Computed values

| Compound | Case | Functional | Remark | Result |
|---|---|---|---|---|
| unsupported 5-cation-layer ZrO$_{2}$ (111) slab cleaved from the centrosymmetric orthorhombic Pbcn phase | hkl in the 5.0 × 5.6 × 5.2 Å cell setting, NH-for-O substitution at 2 per 48 Å² on each face | r2SCAN on r2SCAN+rVV10 geometries | not checked against measurements; the Pbcn crystal isn't quite a minimum; it may have no barrier to the lower form; sensitive to the arrangement of H; only metastable | vacuum-level difference ΔE$_{vac}$ between the two sides (absolute value) 0.01 eV |
| a free-standing (001) film of 6 cation layers cut from monoclinic (P21/c) Hf0.5Zr0.5O2 | Hf and Zr in alternate planes, with 2 NH3 taken up on each face per 27 Å² cell | LDA on r2SCAN+rVV10 geometries | not checked against measurements; sensitive to the arrangement of H | vacuum-level difference ΔE$_{vac}$ between the two sides (absolute value) 0.15 eV |
| a free-standing (101) film of 5 cation layers cut from tetragonal (P42/nmc) HfO2 | indexed on a 3.6 × 3.6 × 5.2 Å cell, with 1 H2O taken up on each face per 45 Å² cell | r2SCAN+rVV10 | not checked against measurements; sensitive to the arrangement of H | vacuum-level difference ΔE$_{vac}$ between the two sides (absolute value) 0.02 eV; ΔIP vs. bare film (bulk VBM reference, mean of both surfaces) -0.45 eV |